Calculated properties

Formula & System & Method & Remark & Result \\
\hline
amorphous In-Ga-Zn oxide (In:Ga:Zn = 1:4:1) & metal with the most spin at an O vacancy (charge +1) & LAK on r2SCAN geometries & not checked against measurements; a learned potential made the glass; the isotropic part lacks core polarization; such forms are almost never the stable ones & isotropic ¹¹⁵In hyperfine coupling (mean over 5 sites where that is In) 5022 MHz; A$_{iso}$(¹¹⁵In) (min. of 5 sites where that metal is In) 1812 MHz; isotropic part of the ¹¹⁵In hyperfine tensor (highest across 5 sites where the atom concerned is In) 8488 MHz; scatter (1σ) of the isotropic ¹¹⁵In hyperfine coupling (over 5 sites where that is In) 2673 MHz \\
fragmentation of adsorbed SiH$_{3}$SiH$_{2}$ into SiH$_{3}$ and SiH$_{2}$ adspecies on Si-terminated Mo$_{5}$Si$_{3}$(110) & - & harmonic transition-state theory on r2SCAN+rVV10//rev-vdW-DF2 & the same calculation in rev-vdW-DF2 missed its lab check on barriers & log10 of the forward rate constant in s⁻¹ at 200 °C 8.0; log10 of the forward rate constant in s⁻¹ at 300 °C 8.6; log10 of the forward rate constant in s⁻¹ at 400 °C 9.0; common logarithm of the rate constant of the back reaction in s⁻¹ per site, at 300 °C and unit coverages 3.2 \\